DFT results

We ran PBEsol on trigonal CsBi₆Hf₁₅N₁₂ [P3̄1m] and found that its mean surface energy of the equilibrium shape is 0.44 J/m², its share of the equilibrium shape on its main form of face is 73 %, its flatness of the equilibrium shape is 5.33, its elongation of the equilibrium shape is 1, its sphericity of the equilibrium shape is 0.58 and its formation energy of a 5 nm particle is -1.274 eV per atom.

We ran r2SCAN on trigonal KYHf₂Te₂O₁₂ [P3̄] and found that its mean surface energy of the equilibrium shape is 0.61 J/m², its share of the equilibrium shape on its main form of face is 50 %, its flatness of the equilibrium shape is 3.14, its elongation of the equilibrium shape is 1, its sphericity of the equilibrium shape is 0.73 and its formation energy of a 5 nm particle is -2.372 eV per atom.